Within transition-state theory on optB88-vdW//r2SCAN+rVV10 (no better than guessing on published processes), the initial uptake of tricarbonyl(trimethylenemethane)ruthenium after the inhibitor methanethiol (100 Pa; a layer with a one-molecule gap in each cell wherever it stays) on bare (100) face of TiN vs. amorphous SiO2 with 4.1 OH per nm² (precursor at 10 Pa) (remark: r2SCAN+rVV10 missed its lab check on sticking probabilities; first steps on ideal surfaces, not a film's selectivity; one patch of a glass that a learned potential made; the limits are for a further step that takes 1 s or no time; the reference surface relaxed to a lower form; the slab has a lower form; this approach missed its lab check on selectivity; uptake on TiN(100) is rough) is found to have a lower-bound log₁₀ uptake-rate ratio, TiN(100)/SiO2, at 250 °C of -14.6, a lower-bound log₁₀ uptake-rate ratio, TiN(100)/SiO2, at 350 °C of -12.3, an upper-bound log10 uptake-rate ratio TiN(100)/SiO2 at 250 °C of -12.3 and an upper-bound log10 uptake-rate ratio TiN(100)/SiO2 at 350 °C of -8.4.